Computed values

* As1 In1 [F-43m, #216], intrinsic stacking fault on (111), free-electron density of 10×10²⁰ /cm³: LDA on r2SCAN geometries (remark: not checked against measurements) fault energy per unit area 47.3 mJ/m²
* isolated slab with 6 metal-atom layers built from bulk P21/c Hf0.5Zr0.5O2 in the (010) orientation, 1 HF adsorbed on each side of the slab per 27 Å² cell, alternating Hf and Zr cation planes: r2SCAN+rVV10 (remark: not checked against measurements; sensitive to the arrangement of H) abs. face-to-face vacuum-level offset 0.00 eV, IP − IP_bare (each from the bulk valence band edge and averaged over both faces) -0.32 eV
* interface model 4 of SiO2 on Si(001), Si dangling bond (backed by three Si, a model of the Pb1 centre) near the interface, d = 0.8 Å into Si from interface 2, ε_F at E_V of Si, vs. H2 molecules: HISS (remark: one site in one model; not checked against measurements) formation energy of the defect in charge state +1 relative to the same site passivated by hydrogen 1.13 eV, formation energy of the defect in charge state 0 relative to the same site passivated by hydrogen 1.15 eV, formation energy of the defect in charge state -1 relative to the same site passivated by hydrogen 2.51 eV
* free-standing 2H-WSe2 monolayer with Re at the W site: dielectric-dependent range-separated hybrid r2SCAN stable charge state at midgap Fermi level 1 e, highest stable charge state 1 e, lowest stable charge state -1 e
* the gas-phase oxidative addition Pt(CH3)2 + N2H4 → Pt(CH3)2(NH2)2: CCSD(T)//ωB97X-D3(BJ) (remark: the same calculation in ωB97M-V missed its lab check on transition metals' reaction enthalpies) Δ_rH(298 K) -135.4 kJ/mol
* Si(100)-(2×1), with one H on each dimer atom, band of the Hf-N stretch of N bonded to two C and Hf (mixed with the rock of CH3 bonded to C; skeletal bend at N bonded to two C and Hf; 3 modes per cell) at the reacting site after the step Si-H* + Hf(NEtMe)4 → Si-Hf(NEtMe)3* + HNEtMe, 1.2 nm² cell: r2SCAN+rVV10 (remark: the product may have lower forms) average bond length for the stretching mode 2.007 Å, k_∥ (Cartesian, interatomic, along the bond) 20.0 eV/Å², fraction of the band's vibrational character from the assigned motion 30 %
* one Cs atom on free-standing monolayer 1H-TaS2 with one Ta vacancy, where it lands: rev-vdW-DF2 (remark: the same calculation in r2SCAN+rVV10 missed its lab check) distance from the sheet's mid-plane 4.27 Å
* Mo [Im-3m, #229], substitutional Ti, periodic simulation cell of 108 sites: r²SCAN μ(Ti) 0.00 μ_B
* Ga-site S in free-standing GaS single layer: rev-vdW-DF2 (remark: such values missed their lab check) charge-state transition level (-/2-) referenced to the VBM 2.77 eV, charge-state transition level (-/2-) under the CBM -0.34 eV, (-1/-2) charge transition level relative to the vacuum level -3.68 eV
* BCl3/α-Al2O3(0001) (clean surface), coverage 0.73 per nm², reacted: split into BCl2 (on Al and O) and Cl (on Al), 1 B-Cl bond opened: ωB97M-V//r2SCAN+rVV10 (remark: not checked against measurements; other products may be lower) ΔE_ads, reactive, from the gas phase (exothermic < 0) -2.93 eV
* B-doped wurtzite GaN with B on 16.7% of cation sites, (0001) thin film under +1% biaxial strain, one quasirandom Ga40B8N48 supercell, monodomain state: LDA (remark: not checked against measurements; linear only in small strains; functionals disagree widely) piezoelectric coefficient e33 0.50 C m⁻²
* O vacancy near the interface of a Hf0.5Zr0.5O2 and SiO2 bilayer on Si(001), Hf0.5Zr0.5O2 outermost, 0.8 Å into the amorphous SiO2 from interface 3, the second interface of SiO2 with Hf0.5Zr0.5O2, at a site bonded to 1 Hf + 1 Si + 1 Zr, Fermi level at the VBM of Si, against O2 molecules: r²SCAN (remark: one site in one model; not converged with the cell's size; not checked against measurements) defect formation energy in charge state +2 6.31 eV
* gas-phase reaction YCp2(NEt2) → YCp2 + NEt2: a collision-limit estimate on r2SCAN-D4//PBE0-D3(BJ) (remark: not checked against measurements) log10 k_∞ (s⁻¹), upper bound, 200 °C -15.9, log10 k_∞ (s⁻¹), upper bound, 300 °C -9.6, log10 k_∞ (s⁻¹), upper bound, 400 °C -5.2
* clean RuAl(110) slab, Cl atom (in CH3AlCl; bonded to Al, and to Ru of the surface) of reacted AlMeCl2 (split into CH3AlCl (on Ru) and Cl (on Al and Ru)), at a coverage of 1.00/nm²: RPBE ΔSCF on r2SCAN+rVV10 geometries (remark: not checked against measurements; other products may be lower) core-level Cl 2p3/2 binding-energy shift (relative to Cl bonded to Al in gaseous AlMeCl2, after adding the adsorbate-free surface's work function) -2.53 eV
* a-SiO2 (4.1 OH/nm²), reaction O-H* + HfCp(NMe2)3 → O-Hf(C5H5)(NMe2)2* + HNMe2 (HfCp(NMe2)3 = (cyclopentadienyl)tris(dimethylamido)hafnium) at a full inhibitor layer of trimethoxy(phenyl)silane (bound by SiPh(OMe)3 + H* → SiC8H11O2* + CH4O; 2.1 per nm²), at a gas pressure of 10 Pa, in a 1.45 nm² simulation cell: transition-state theory on rev-vdW-DF2//r2SCAN+rVV10 (remark: not checked against measurements; an unconfirmed saddle; one patch of a glass that a learned potential made; the slab has a lower form; with estimated vibrations) common logarithm of the net per-site reaction rate in s⁻¹ at 150 °C, competition from other reactions ignored -15.3, common logarithm of the net per-site reaction rate in s⁻¹ at 250 °C, competition from other reactions ignored -13.7, common logarithm of the net per-site reaction rate in s⁻¹ at 350 °C, competition from other reactions ignored -12.5
* reaction NH* + O* → OH* + N* on N-terminated ε-TaN(10-11): harmonic transition-state theory on rev-vdW-DF2 (remark: this method missed its lab check on barriers; a much lower path may exist) lg(k_f/s⁻¹) at 200 °C, site-normalised, unit coverages -8.4, lg(k_f/s⁻¹) at 300 °C, site-normalised, unit coverages -4.7, lg(k_f/s⁻¹) at 400 °C, site-normalised, unit coverages -2.1, log10 of the site-normalized backward rate constant in s⁻¹ at unit coverages, 300 °C 4.6